Relaxed structures from a DFT study of Si at the coincidence interface of Ir(111) with TiN(001)

They can include metastable forms and reference structures, such as a clean host or a free molecule. Learned potentials proposed many of the starting structures, and made any amorphous part.

A periodic cell (Ir95N44SiTi44), relaxed in r2SCAN with the first 38 atoms held:
184
Lattice="-2.7187 9.4178 0 -10.8748 0 0 0.2571 1.3973 22.3014" pbc="T T T"
N -5.937 3.401 18.472
N -7.629 5.966 18.516
N -6.96 10.257 18.512
N -11.836 6.86 18.606
N -2.69 9.404 18.612
N -8.371 1.734 18.723
N -9.361 8.602 18.7
Ti -6.284 1.342 18.767
Ti -10.405 1.964 18.813
N -1.811 2.458 18.809
Ti -3.92 2.897 18.772
Ti -7.946 3.894 18.773
N -10.057 4.355 18.791
Ti -1.383 4.905 18.84
N -3.48 5.051 18.765
Ti -5.589 5.459 18.767
Ti -9.641 6.406 18.839
Ti -3.129 7.415 18.84
N -5.197 7.61 18.753
Ti -7.311 8.134 18.844
Ti -11.398 8.884 18.81
Ti -4.929 9.83 18.854
Ir -3.888 4.589 20.838
Ir -7.953 2.192 20.867
Ir -2.466 2.212 20.887
Ir -9.377 4.56 20.905
Ir -5.247 6.966 20.889
Ir -9.305 9.245 20.907
Ir -5.199 2.216 21.119
Ir -6.604 4.586 21.119
Ir -7.972 6.931 21.127
Ir -6.56 9.273 21.144
Ir -10.712 6.916 21.18
Ir -2.5 6.92 21.243
Ir -12.048 9.262 21.243
Ir -3.856 9.263 21.194
Ir -10.679 2.202 21.27
Ir -1.155 4.558 21.277
Ir -8.269 2.357 0.948
Ir -9.621 9.418 0.93
Ir -5.509 2.386 0.979
Ir -2.811 2.365 1.044
Ir -9.618 4.715 1.037
Ir -6.866 4.731 0.989
Ir -4.177 4.734 1.021
Ir -8.251 7.076 1.013
Ir -5.517 7.101 1.041
Ir -6.871 9.468 1.003
Ir -10.94 2.379 1.127
Ir -1.429 4.715 1.148
Ir -10.956 7.097 1.085
Ir -2.789 7.066 1.131
Ir -4.162 9.433 1.09
Ir -12.308 9.452 1.108
Ir -6.888 1.586 3.203
Ir -4.192 1.589 3.235
Ir -8.232 3.942 3.213
Ir -5.541 3.938 3.216
Ir -6.893 6.302 3.212
Ir -8.253 8.659 3.202
Ir -9.576 1.599 3.299
Ir -1.448 1.586 3.265
Ir -2.823 3.934 3.26
Ir -10.923 3.953 3.316
Ir -12.295 6.3 3.301
Ir -9.587 6.309 3.262
Ir -4.192 6.29 3.256
Ir -10.943 8.665 3.273
Ir -5.547 8.655 3.25
Ir -2.793 8.653 3.277
Ir -2.815 0.805 5.434
Ir -4.183 3.157 5.45
Ir -1.451 3.17 5.443
Ir -2.806 5.51 5.438
Ir -4.165 7.865 5.431
Ir -8.237 0.812 5.537
Ir -5.561 0.82 5.472
Ir -0.073 0.816 5.472
Ir -9.573 3.163 5.528
Ir -6.887 3.161 5.451
Ir -10.94 5.523 5.53
Ir -8.255 5.508 5.491
Ir -5.553 5.515 5.45
Ir -12.307 7.872 5.48
Ir -9.605 7.877 5.506
Ir -6.92 7.878 5.457
Ir -2.799 2.368 7.619
Ir -4.175 4.734 7.615
Ir -1.456 4.735 7.645
Ir -5.543 7.102 7.606
Ir -2.807 7.079 7.625
Ir -4.172 9.424 7.62
Ir -6.91 9.471 7.628
Ir -10.967 2.386 7.658
Ir -5.549 2.393 7.7
Ir -6.893 4.722 7.671
Ir -8.267 7.073 7.726
Ir -12.31 9.429 7.746
Ir -8.224 2.382 7.845
Ir -9.581 4.744 7.816
Ir -10.96 7.091 7.766
Ir -9.61 9.432 7.776
Si -9.682 1.64 9.674
Ir -4.117 1.592 9.844
Ir -1.409 1.572 9.839
Ir -2.79 3.944 9.828
Ir -5.498 3.969 9.844
Ir -4.193 6.307 9.826
Ir -5.581 8.64 9.818
Ir -11.044 3.959 9.871
Ir -6.872 6.297 9.864
Ir -1.53 6.295 9.869
Ir -8.256 8.641 9.91
Ir -2.935 8.615 9.854
Ir -6.713 1.593 10.245
Ir -9.636 6.298 10.238
Ir -8.369 3.749 10.289
Ir -11.184 8.932 10.263
Ti -1.727 2.663 12.137
Ti -3.427 5.129 12.106
Ti -5.13 7.562 12.119
N -6.31 1.277 12.335
Ti -8.457 1.711 12.339
Ti -5.826 3.348 12.278
Ti -10.184 4.247 12.308
Ti -7.62 5.986 12.279
Ti -11.912 6.857 12.289
Ti -9.363 8.525 12.285
Ti -2.806 9.5 12.323
Ti -6.791 10.078 12.257
N -8.044 3.846 12.381
N -9.751 6.404 12.364
N -11.465 8.957 12.364
N -10.512 2.136 12.528
N -7.224 8.044 12.52
N -4.796 9.801 12.545
N -3.803 3.01 12.552
N -1.374 4.705 12.597
N -5.504 5.527 12.561
N -3.082 7.223 12.579
Ti -6.284 1.264 14.429
N -8.395 1.701 14.446
N -5.917 3.398 14.434
N -7.648 5.957 14.445
N -9.376 8.544 14.44
N -6.899 10.242 14.434
Ti -10.539 2.128 14.543
Ti -3.751 2.943 14.472
Ti -8.051 3.854 14.457
N -10.132 4.276 14.517
Ti -1.356 4.737 14.54
Ti -5.516 5.507 14.477
Ti -9.756 6.404 14.473
N -11.856 6.836 14.476
Ti -3.09 7.295 14.506
Ti -7.263 8.095 14.475
Ti -11.486 8.966 14.481
N -2.711 9.402 14.475
Ti -4.807 9.823 14.511
N -1.723 2.545 14.571
N -3.441 5.11 14.594
N -5.165 7.671 14.555
Ti -5.915 3.376 16.542
N -6.302 1.271 16.566
Ti -8.391 1.694 16.572
N -3.816 2.974 16.633
N -8.034 3.833 16.578
N -5.535 5.546 16.634
Ti -7.661 6.023 16.577
N -9.742 6.423 16.609
Ti -11.821 6.875 16.614
N -7.276 8.108 16.635
Ti -9.37 8.58 16.566
N -11.465 8.986 16.611
Ti -2.723 9.412 16.616
Ti -6.907 10.198 16.579
N -10.502 2.142 16.697
Ti -1.721 2.558 16.745
Ti -10.134 4.25 16.679
N -1.344 4.68 16.721
Ti -3.443 5.128 16.691
N -3.09 7.252 16.685
Ti -5.184 7.661 16.663
N -4.819 9.808 16.673

A periodic cell (Ir95N44SiTi44), relaxed in r2SCAN with the first 38 atoms held:
184
Lattice="-2.7187 9.4178 0 -10.8748 0 0 0.2571 1.3973 22.3014" pbc="T T T"
N -5.937 3.401 18.472
N -7.629 5.966 18.516
N -6.96 10.257 18.512
N -11.836 6.86 18.606
N -2.69 9.404 18.612
N -8.371 1.734 18.723
N -9.361 8.602 18.7
Ti -6.284 1.342 18.767
Ti -10.405 1.964 18.813
N -1.811 2.458 18.809
Ti -3.92 2.897 18.772
Ti -7.946 3.894 18.773
N -10.057 4.355 18.791
Ti -1.383 4.905 18.84
N -3.48 5.051 18.765
Ti -5.589 5.459 18.767
Ti -9.641 6.406 18.839
Ti -3.129 7.415 18.84
N -5.197 7.61 18.753
Ti -7.311 8.134 18.844
Ti -11.398 8.884 18.81
Ti -4.929 9.83 18.854
Ir -3.888 4.589 20.838
Ir -7.953 2.192 20.867
Ir -2.466 2.212 20.887
Ir -9.377 4.56 20.905
Ir -5.247 6.966 20.889
Ir -9.305 9.245 20.907
Ir -5.199 2.216 21.119
Ir -6.604 4.586 21.119
Ir -7.972 6.931 21.127
Ir -6.56 9.273 21.144
Ir -10.712 6.916 21.18
Ir -2.5 6.92 21.243
Ir -12.048 9.262 21.243
Ir -3.856 9.263 21.194
Ir -10.679 2.202 21.27
Ir -1.155 4.558 21.277
Ir -9.616 9.412 0.935
Ir -8.266 2.358 0.953
Ir -5.504 2.382 0.979
Ir -2.809 2.358 1.045
Ir -9.614 4.71 1.037
Ir -6.863 4.725 0.992
Ir -4.174 4.728 1.008
Ir -8.247 7.071 1.013
Ir -5.513 7.094 1.04
Ir -6.868 9.462 1.007
Ir -10.938 2.37 1.135
Ir -1.427 4.708 1.142
Ir -10.951 7.09 1.084
Ir -2.786 7.059 1.132
Ir -12.304 9.447 1.105
Ir -4.159 9.426 1.093
Ir -6.879 1.579 3.198
Ir -4.187 1.581 3.238
Ir -8.223 3.936 3.218
Ir -5.529 3.931 3.21
Ir -6.883 6.293 3.213
Ir -8.245 8.65 3.211
Ir -9.566 1.59 3.301
Ir -1.443 1.576 3.264
Ir -10.92 3.941 3.314
Ir -2.818 3.927 3.264
Ir -12.29 6.288 3.296
Ir -9.582 6.297 3.256
Ir -4.181 6.281 3.259
Ir -5.538 8.642 3.251
Ir -2.781 8.642 3.281
Ir -10.935 8.651 3.27
Ir -2.799 0.798 5.42
Ir -2.793 5.5 5.444
Ir -4.161 7.852 5.436
Ir -8.232 0.796 5.496
Ir -5.549 0.798 5.477
Ir -0.069 0.801 5.474
Ir -6.885 3.137 5.478
Ir -4.179 3.143 5.454
Ir -9.57 3.155 5.527
Ir -1.43 3.156 5.454
Ir -10.929 5.517 5.524
Ir -8.237 5.486 5.466
Ir -5.548 5.498 5.455
Ir -12.289 7.87 5.504
Ir -9.588 7.854 5.511
Ir -6.906 7.865 5.452
Ir -2.785 2.362 7.609
Ir -4.16 4.723 7.617
Ir -5.538 7.085 7.619
Ir -2.805 7.07 7.633
Ir -4.172 9.412 7.618
Ir -6.894 9.458 7.638
Ir -10.946 2.369 7.656
Ir -5.529 2.363 7.705
Ir -6.894 4.693 7.698
Ir -1.431 4.725 7.654
Ir -8.272 7.047 7.736
Ir -12.309 9.434 7.722
Ir -8.217 2.36 7.779
Ir -9.57 4.721 7.788
Ir -10.957 7.098 7.785
Ir -9.597 9.44 7.797
Si -8.152 8.565 9.661
Ir -1.407 1.58 9.825
Ir -2.773 3.925 9.838
Ir -4.177 6.287 9.827
Ir -5.572 8.632 9.822
Ir -9.608 1.559 9.9
Ir -4.073 1.623 9.85
Ir -10.997 3.914 9.878
Ir -5.475 3.937 9.868
Ir -12.38 6.249 9.861
Ir -6.821 6.272 9.856
Ir -2.891 8.633 9.864
Ir -6.667 1.253 10.246
Ir -8.223 3.909 10.222
Ir -11.151 8.608 10.237
Ir -9.516 6.438 10.288
Ti -1.744 2.677 12.128
Ti -3.444 5.121 12.106
Ti -5.136 7.576 12.136
N -6.321 1.289 12.349
Ti -8.454 1.731 12.264
Ti -5.862 3.352 12.282
Ti -10.193 4.238 12.274
Ti -7.631 5.983 12.305
Ti -11.94 6.861 12.303
Ti -9.371 8.551 12.315
Ti -2.8 9.567 12.274
Ti -6.791 10.147 12.293
N -8.042 3.842 12.352
N -9.759 6.399 12.383
N -11.489 8.96 12.352
N -7.29 8.113 12.49
N -4.803 9.844 12.546
N -10.559 2.201 12.565
N -3.808 3.006 12.567
N -1.383 4.706 12.602
N -5.519 5.541 12.557
N -3.088 7.216 12.573
Ti -6.306 1.263 14.44
N -5.925 3.405 14.434
N -7.649 5.968 14.441
N -9.396 8.551 14.429
N -6.904 10.254 14.44
N -8.41 1.706 14.451
Ti -10.525 2.13 14.545
Ti -3.761 2.953 14.482
Ti -8.062 3.858 14.459
N -10.134 4.288 14.523
Ti -1.357 4.738 14.542
Ti -5.521 5.504 14.475
Ti -9.764 6.409 14.464
N -11.863 6.841 14.478
Ti -3.103 7.304 14.5
N -5.176 7.684 14.53
Ti -7.243 8.096 14.469
Ti -11.51 8.969 14.467
N -2.714 9.415 14.469
Ti -4.799 9.842 14.509
N -1.732 2.555 14.595
N -3.45 5.112 14.595
Ti -5.932 3.377 16.54
N -6.309 1.272 16.569
Ti -8.392 1.694 16.58
N -3.819 2.979 16.639
N -8.036 3.834 16.579
N -5.539 5.551 16.633
Ti -7.662 6.029 16.572
N -9.745 6.426 16.604
Ti -11.832 6.879 16.614
N -7.284 8.115 16.627
Ti -9.37 8.585 16.56
N -11.471 8.99 16.608
Ti -2.732 9.409 16.623
Ti -6.913 10.196 16.575
N -10.508 2.147 16.702
Ti -1.722 2.566 16.748
Ti -10.133 4.257 16.685
N -1.347 4.684 16.724
Ti -3.447 5.131 16.692
N -3.094 7.257 16.68
Ti -5.185 7.662 16.661
N -4.821 9.81 16.673

A periodic cell (Ir95N44SiTi44), relaxed in r2SCAN with the first 38 atoms held:
184
Lattice="-2.7187 9.4178 0 -10.8748 0 0 0.2571 1.3973 22.3014" pbc="T T T"
N -5.937 3.401 18.472
N -7.629 5.966 18.516
N -6.96 10.257 18.512
N -11.836 6.86 18.606
N -2.69 9.404 18.612
N -8.371 1.734 18.723
N -9.361 8.602 18.7
Ti -6.284 1.342 18.767
Ti -10.405 1.964 18.813
N -1.811 2.458 18.809
Ti -3.92 2.897 18.772
Ti -7.946 3.894 18.773
N -10.057 4.355 18.791
Ti -1.383 4.905 18.84
N -3.48 5.051 18.765
Ti -5.589 5.459 18.767
Ti -9.641 6.406 18.839
Ti -3.129 7.415 18.84
N -5.197 7.61 18.753
Ti -7.311 8.134 18.844
Ti -11.398 8.884 18.81
Ti -4.929 9.83 18.854
Ir -3.888 4.589 20.838
Ir -7.953 2.192 20.867
Ir -2.466 2.212 20.887
Ir -9.377 4.56 20.905
Ir -5.247 6.966 20.889
Ir -9.305 9.245 20.907
Ir -5.199 2.216 21.119
Ir -6.604 4.586 21.119
Ir -7.972 6.931 21.127
Ir -6.56 9.273 21.144
Ir -10.712 6.916 21.18
Ir -2.5 6.92 21.243
Ir -12.048 9.262 21.243
Ir -3.856 9.263 21.194
Ir -10.679 2.202 21.27
Ir -1.155 4.558 21.277
Ir -8.255 2.349 0.946
Ir -9.607 9.411 0.933
Ir -5.496 2.383 0.973
Ir -2.802 2.356 1.045
Ir -9.605 4.708 1.03
Ir -6.856 4.724 0.989
Ir -4.168 4.728 1.008
Ir -8.239 7.069 1.008
Ir -5.506 7.093 1.037
Ir -6.858 9.462 0.998
Ir -10.926 2.374 1.122
Ir -1.416 4.708 1.135
Ir -10.944 7.09 1.085
Ir -2.78 7.059 1.128
Ir -12.295 9.446 1.101
Ir -4.147 9.424 1.092
Ir -6.866 1.578 3.196
Ir -4.169 1.581 3.226
Ir -8.213 3.931 3.209
Ir -5.521 3.932 3.209
Ir -6.876 6.288 3.209
Ir -8.233 8.646 3.197
Ir -5.531 8.639 3.246
Ir -9.55 1.591 3.292
Ir -1.43 1.576 3.254
Ir -10.912 3.935 3.302
Ir -2.81 3.925 3.254
Ir -12.281 6.286 3.287
Ir -9.57 6.293 3.253
Ir -4.171 6.278 3.254
Ir -2.775 8.641 3.272
Ir -10.924 8.651 3.271
Ir -10.938 0.806 5.439
Ir -5.514 0.807 5.427
Ir -2.79 0.791 5.427
Ir -4.162 3.147 5.447
Ir -1.421 3.147 5.449
Ir -5.532 5.498 5.449
Ir -2.777 5.497 5.437
Ir -4.141 7.849 5.429
Ir -8.197 0.792 5.513
Ir -9.554 3.148 5.515
Ir -6.877 3.14 5.475
Ir -10.922 5.499 5.492
Ir -8.226 5.494 5.484
Ir -12.285 7.866 5.478
Ir -9.58 7.854 5.503
Ir -6.893 7.861 5.452
Ir -10.928 2.362 7.649
Ir -2.771 2.353 7.621
Ir -4.141 4.719 7.61
Ir -1.41 4.71 7.639
Ir -5.511 7.086 7.612
Ir -2.782 7.057 7.63
Ir -4.129 9.41 7.606
Ir -6.866 9.461 7.615
Ir -5.505 2.367 7.669
Ir -6.874 4.701 7.704
Ir -8.215 7.055 7.699
Ir -12.293 9.426 7.673
Ir -8.186 2.363 7.817
Ir -9.552 4.707 7.766
Ir -10.903 7.048 7.779
Ir -9.554 9.416 7.766
Si -11.005 8.694 9.68
Ir -4.112 1.564 9.835
Ir -1.383 1.566 9.829
Ir -2.763 3.928 9.833
Ir -4.168 6.27 9.823
Ir -5.509 8.629 9.818
Ir -9.605 1.529 9.905
Ir -10.974 3.914 9.873
Ir -5.458 3.925 9.852
Ir -1.537 6.239 9.86
Ir -6.855 6.271 9.871
Ir -8.108 8.631 9.9
Ir -2.808 8.608 9.859
Ir -6.89 1.402 10.224
Ir -8.214 3.893 10.255
Ir -9.801 6.6 10.337
Ti -1.752 2.658 12.123
Ti -3.441 5.119 12.11
Ti -5.122 7.578 12.13
N -6.349 1.289 12.329
Ti -8.497 1.691 12.322
Ti -5.879 3.355 12.268
Ti -10.211 4.245 12.284
Ti -7.647 6.003 12.281
Ti -11.944 6.915 12.332
Ti -9.446 8.607 12.284
Ti -2.76 9.539 12.261
Ti -6.813 10.112 12.253
N -8.06 3.864 12.368
N -9.759 6.41 12.408
N -7.247 8.082 12.503
N -11.512 8.984 12.502
N -4.809 9.833 12.544
N -10.571 2.204 12.584
N -3.819 3.01 12.56
N -1.388 4.701 12.604
N -5.527 5.539 12.556
N -3.097 7.231 12.583
N -5.936 3.407 14.43
Ti -8.07 3.867 14.447
N -7.66 5.977 14.445
N -9.395 8.562 14.439
N -6.917 10.254 14.434
Ti -6.315 1.279 14.453
N -8.422 1.72 14.477
Ti -3.775 2.949 14.468
N -10.147 4.297 14.532
Ti -1.368 4.743 14.537
Ti -5.532 5.513 14.47
Ti -9.774 6.428 14.452
N -11.875 6.845 14.487
Ti -3.113 7.304 14.513
N -5.18 7.685 14.543
Ti -7.274 8.116 14.456
Ti -11.528 8.99 14.519
N -2.732 9.42 14.493
Ti -4.811 9.839 14.494
Ti -10.547 2.139 14.557
N -1.745 2.554 14.597
N -3.457 5.118 14.592
Ti -5.93 3.391 16.541
N -6.311 1.275 16.573
Ti -8.397 1.698 16.591
N -3.824 2.981 16.638
N -8.042 3.842 16.579
N -5.545 5.552 16.632
Ti -7.671 6.031 16.579
N -9.748 6.429 16.607
Ti -11.833 6.883 16.62
N -7.284 8.115 16.628
Ti -9.375 8.59 16.575
N -11.472 8.993 16.649
Ti -2.742 9.412 16.635
Ti -6.917 10.204 16.58
N -10.514 2.152 16.709
Ti -10.14 4.261 16.691
N -1.352 4.684 16.725
Ti -3.452 5.129 16.693
N -3.1 7.258 16.687
Ti -5.195 7.666 16.662
N -4.827 9.812 16.673
Ti -1.731 2.567 16.751

A periodic cell (Ir95N44SiTi44), relaxed in r2SCAN with the first 38 atoms held:
184
Lattice="-2.7187 9.4178 0 -10.8748 0 0 0.2571 1.3973 22.3014" pbc="T T T"
N -5.937 3.401 18.472
N -7.629 5.966 18.516
N -6.96 10.257 18.512
N -11.836 6.86 18.606
N -2.69 9.404 18.612
N -8.371 1.734 18.723
N -9.361 8.602 18.7
Ti -6.284 1.342 18.767
Ti -10.405 1.964 18.813
N -1.811 2.458 18.809
Ti -3.92 2.897 18.772
Ti -7.946 3.894 18.773
N -10.057 4.355 18.791
Ti -1.383 4.905 18.84
N -3.48 5.051 18.765
Ti -5.589 5.459 18.767
Ti -9.641 6.406 18.839
Ti -3.129 7.415 18.84
N -5.197 7.61 18.753
Ti -7.311 8.134 18.844
Ti -11.398 8.884 18.81
Ti -4.929 9.83 18.854
Ir -3.888 4.589 20.838
Ir -7.953 2.192 20.867
Ir -2.466 2.212 20.887
Ir -9.377 4.56 20.905
Ir -5.247 6.966 20.889
Ir -9.305 9.245 20.907
Ir -5.199 2.216 21.119
Ir -6.604 4.586 21.119
Ir -7.972 6.931 21.127
Ir -6.56 9.273 21.144
Ir -10.712 6.916 21.18
Ir -2.5 6.92 21.243
Ir -12.048 9.262 21.243
Ir -3.856 9.263 21.194
Ir -10.679 2.202 21.27
Ir -1.155 4.558 21.277
Ir -8.273 2.354 0.945
Ir -9.624 9.413 0.93
Ir -5.517 2.384 0.984
Ir -2.82 2.362 1.039
Ir -9.622 4.71 1.049
Ir -6.874 4.727 0.997
Ir -4.183 4.731 1.008
Ir -8.255 7.07 1.012
Ir -5.521 7.096 1.04
Ir -6.874 9.465 1.006
Ir -10.946 2.374 1.128
Ir -1.434 4.71 1.143
Ir -10.959 7.09 1.089
Ir -2.792 7.062 1.132
Ir -12.312 9.448 1.107
Ir -4.167 9.43 1.088
Ir -6.892 1.581 3.204
Ir -4.196 1.587 3.24
Ir -8.234 3.931 3.222
Ir -5.541 3.932 3.215
Ir -6.896 6.296 3.216
Ir -8.256 8.655 3.199
Ir -5.548 8.652 3.249
Ir -9.579 1.593 3.29
Ir -1.453 1.58 3.265
Ir -10.93 3.945 3.32
Ir -2.828 3.932 3.259
Ir -12.299 6.295 3.296
Ir -9.592 6.304 3.266
Ir -4.19 6.285 3.257
Ir -2.796 8.647 3.28
Ir -10.946 8.657 3.273
Ir -2.827 0.802 5.433
Ir -4.187 3.155 5.449
Ir -1.442 3.167 5.445
Ir -5.556 5.496 5.45
Ir -2.805 5.509 5.442
Ir -6.919 7.851 5.427
Ir -4.173 7.86 5.433
Ir -8.234 0.804 5.52
Ir -5.559 0.817 5.477
Ir -0.082 0.81 5.473
Ir -9.587 3.156 5.528
Ir -6.906 3.151 5.475
Ir -10.945 5.524 5.529
Ir -8.258 5.495 5.49
Ir -12.308 7.881 5.505
Ir -9.605 7.868 5.505
Ir -2.823 2.376 7.631
Ir -4.175 4.736 7.616
Ir -1.459 4.731 7.643
Ir -5.551 7.096 7.603
Ir -2.821 7.086 7.638
Ir -6.924 9.439 7.623
Ir -4.189 9.431 7.619
Ir -10.98 2.384 7.658
Ir -6.908 4.706 7.688
Ir -8.264 7.056 7.687
Ir -12.328 9.452 7.722
Ir -8.249 2.374 7.798
Ir -5.565 2.359 7.754
Ir -9.589 4.736 7.827
Ir -10.961 7.098 7.792
Ir -9.617 9.423 7.774
Si -4.076 1.539 9.606
Ir -5.477 4.008 9.842
Ir -2.813 3.992 9.836
Ir -4.191 6.308 9.839
Ir -5.59 8.657 9.798
Ir -9.713 1.545 9.915
Ir -1.498 1.582 9.876
Ir -11.049 3.903 9.87
Ir -6.86 6.29 9.861
Ir -1.534 6.289 9.875
Ir -8.264 8.539 9.878
Ir -2.899 8.662 9.862
Ir -8.217 3.828 10.234
Ir -9.647 6.248 10.245
Ir -11.029 8.69 10.199
Ir -6.466 1.572 10.293
Ti -3.432 5.146 12.127
Ti -5.129 7.589 12.12
Ti -8.446 1.709 12.248
Ti -1.721 2.684 12.186
Ti -5.856 3.38 12.322
Ti -10.169 4.256 12.273
Ti -7.612 6.004 12.296
Ti -11.907 6.867 12.294
Ti -9.362 8.54 12.28
N -11.462 8.959 12.332
Ti -2.789 9.534 12.286
N -6.319 1.27 12.368
N -8.031 3.847 12.36
N -9.735 6.407 12.376
Ti -6.795 10.119 12.387
N -3.811 2.942 12.515
N -7.224 8.078 12.508
N -10.538 2.193 12.557
N -1.364 4.718 12.595
N -5.509 5.538 12.561
N -3.074 7.23 12.578
N -4.796 9.804 12.55
Ti -6.306 1.269 14.435
N -8.4 1.706 14.445
N -5.912 3.411 14.435
N -7.645 5.965 14.446
N -9.377 8.548 14.445
N -6.893 10.245 14.436
Ti -10.517 2.126 14.535
Ti -3.754 2.976 14.479
Ti -8.054 3.852 14.454
N -10.124 4.288 14.519
Ti -1.343 4.739 14.541
Ti -5.512 5.523 14.482
Ti -9.754 6.407 14.474
N -11.851 6.844 14.475
Ti -3.084 7.3 14.501
Ti -7.26 8.106 14.482
Ti -11.488 8.968 14.481
N -2.698 9.411 14.473
Ti -4.788 9.832 14.517
N -1.722 2.559 14.569
N -3.44 5.11 14.575
N -5.162 7.68 14.555
Ti -5.923 3.386 16.538
N -6.307 1.273 16.567
Ti -8.387 1.691 16.584
N -3.815 2.977 16.63
N -8.033 3.834 16.578
N -5.535 5.55 16.633
Ti -7.658 6.031 16.574
N -9.74 6.426 16.609
Ti -11.82 6.878 16.613
N -7.275 8.11 16.638
Ti -9.367 8.581 16.572
N -11.464 8.989 16.612
Ti -2.726 9.41 16.62
Ti -6.908 10.214 16.56
N -10.502 2.147 16.698
Ti -1.72 2.561 16.741
Ti -10.129 4.253 16.683
N -1.342 4.683 16.722
Ti -3.441 5.129 16.691
N -3.088 7.256 16.682
Ti -5.183 7.668 16.662
N -4.815 9.813 16.676

A periodic cell (Ir95N44SiTi44), relaxed in r2SCAN with the first 38 atoms held:
184
Lattice="-2.7187 9.4178 0 -10.8748 0 0 0.2571 1.3973 22.3014" pbc="T T T"
N -5.937 3.401 18.472
N -7.629 5.966 18.516
N -6.96 10.257 18.512
N -11.836 6.86 18.606
N -2.69 9.404 18.612
N -8.371 1.734 18.723
N -9.361 8.602 18.7
Ti -6.284 1.342 18.767
Ti -10.405 1.964 18.813
N -1.811 2.458 18.809
Ti -3.92 2.897 18.772
Ti -7.946 3.894 18.773
N -10.057 4.355 18.791
Ti -1.383 4.905 18.84
N -3.48 5.051 18.765
Ti -5.589 5.459 18.767
Ti -9.641 6.406 18.839
Ti -3.129 7.415 18.84
N -5.197 7.61 18.753
Ti -7.311 8.134 18.844
Ti -11.398 8.884 18.81
Ti -4.929 9.83 18.854
Ir -3.888 4.589 20.838
Ir -7.953 2.192 20.867
Ir -2.466 2.212 20.887
Ir -9.377 4.56 20.905
Ir -5.247 6.966 20.889
Ir -9.305 9.245 20.907
Ir -5.199 2.216 21.119
Ir -6.604 4.586 21.119
Ir -7.972 6.931 21.127
Ir -6.56 9.273 21.144
Ir -10.712 6.916 21.18
Ir -2.5 6.92 21.243
Ir -12.048 9.262 21.243
Ir -3.856 9.263 21.194
Ir -10.679 2.202 21.27
Ir -1.155 4.558 21.277
Ir -8.26 2.352 0.949
Ir -9.614 9.412 0.934
Ir -5.512 2.376 0.994
Ir -2.809 2.362 1.044
Ir -9.612 4.71 1.036
Ir -6.863 4.725 0.994
Ir -4.175 4.726 1.006
Ir -8.246 7.069 1.012
Ir -5.511 7.094 1.039
Ir -6.865 9.464 1.002
Ir -10.933 2.376 1.123
Ir -1.423 4.711 1.142
Ir -10.949 7.091 1.086
Ir -2.783 7.061 1.133
Ir -12.301 9.447 1.107
Ir -4.155 9.426 1.091
Ir -6.879 1.58 3.216
Ir -4.18 1.581 3.24
Ir -8.222 3.936 3.219
Ir -5.528 3.936 3.213
Ir -6.881 6.292 3.215
Ir -5.534 8.643 3.248
Ir -8.238 8.651 3.201
Ir -9.565 1.594 3.293
Ir -1.435 1.579 3.258
Ir -10.919 3.945 3.311
Ir -2.816 3.931 3.26
Ir -12.285 6.295 3.298
Ir -9.578 6.3 3.264
Ir -4.177 6.283 3.257
Ir -2.779 8.646 3.283
Ir -10.931 8.654 3.277
Ir -2.81 0.804 5.409
Ir -4.173 3.154 5.449
Ir -2.786 5.498 5.434
Ir -4.145 7.856 5.434
Ir -10.931 0.806 5.469
Ir -8.207 0.809 5.505
Ir -5.539 0.806 5.469
Ir -9.562 3.161 5.52
Ir -6.884 3.154 5.487
Ir -1.424 3.151 5.452
Ir -10.928 5.521 5.526
Ir -8.236 5.507 5.498
Ir -5.538 5.507 5.451
Ir -12.287 7.879 5.51
Ir -9.59 7.864 5.513
Ir -6.898 7.868 5.458
Ir -10.938 2.379 7.65
Ir -2.783 2.354 7.614
Ir -4.152 4.725 7.608
Ir -1.436 4.712 7.641
Ir -5.52 7.092 7.621
Ir -4.154 9.423 7.604
Ir -6.87 9.459 7.617
Ir -5.512 2.373 7.69
Ir -6.874 4.717 7.7
Ir -8.24 7.074 7.727
Ir -2.787 7.074 7.65
Ir -8.185 2.367 7.805
Ir -9.558 4.734 7.808
Ir -10.936 7.089 7.804
Ir -12.287 9.431 7.759
Ir -9.569 9.43 7.762
Si -2.91 8.635 9.626
Ir -4.103 1.543 9.834
Ir -1.372 1.546 9.831
Ir -2.782 3.922 9.83
Ir -4.168 6.256 9.825
Ir -5.513 8.615 9.845
Ir -9.612 1.646 9.892
Ir -11.022 3.908 9.883
Ir -5.462 3.938 9.864
Ir -12.374 6.215 9.852
Ir -6.835 6.291 9.876
Ir -8.165 8.641 9.911
Ir -6.834 1.524 10.193
Ir -8.235 3.932 10.233
Ir -9.65 6.359 10.247
Ir -11.342 8.633 10.275
Ti -1.743 2.652 12.132
Ti -3.44 5.108 12.107
Ti -5.158 7.552 12.186
Ti -9.381 8.552 12.238
N -6.338 1.284 12.316
Ti -8.462 1.734 12.289
Ti -5.856 3.345 12.278
Ti -10.198 4.24 12.292
Ti -7.64 5.97 12.29
Ti -11.93 6.848 12.334
Ti -6.802 10.101 12.264
N -8.055 3.845 12.369
N -9.754 6.397 12.369
N -11.486 8.965 12.37
Ti -2.794 9.528 12.42
N -3.088 7.285 12.529
N -7.246 8.056 12.519
N -4.806 9.833 12.543
N -10.554 2.179 12.558
N -3.814 2.999 12.556
N -1.387 4.7 12.6
N -5.519 5.519 12.56
Ti -6.305 1.261 14.437
N -5.927 3.397 14.432
N -7.657 5.959 14.446
N -9.389 8.546 14.427
N -6.917 10.246 14.436
N -8.41 1.705 14.459
Ti -10.534 2.123 14.549
Ti -3.77 2.948 14.473
Ti -8.064 3.853 14.467
N -10.138 4.284 14.524
Ti -1.359 4.728 14.542
Ti -5.527 5.504 14.48
Ti -9.764 6.414 14.465
N -11.867 6.836 14.475
Ti -3.102 7.283 14.508
N -5.176 7.671 14.534
Ti -7.278 8.1 14.468
Ti -11.485 8.965 14.478
N -2.721 9.413 14.473
Ti -4.819 9.835 14.514
N -1.736 2.548 14.592
N -3.451 5.116 14.582
Ti -5.928 3.376 16.54
N -6.31 1.27 16.569
Ti -8.392 1.695 16.581
N -3.82 2.976 16.635
N -8.038 3.833 16.582
N -5.54 5.547 16.633
Ti -7.668 6.026 16.575
N -9.746 6.424 16.608
Ti -11.827 6.87 16.61
N -7.283 8.111 16.632
Ti -9.376 8.586 16.573
N -11.467 8.986 16.611
Ti -2.73 9.403 16.6
Ti -6.91 10.198 16.576
N -10.508 2.149 16.704
Ti -1.726 2.563 16.747
Ti -10.135 4.253 16.682
N -1.35 4.681 16.722
Ti -3.448 5.13 16.689
N -3.095 7.253 16.677
Ti -5.188 7.661 16.655
N -4.825 9.808 16.676
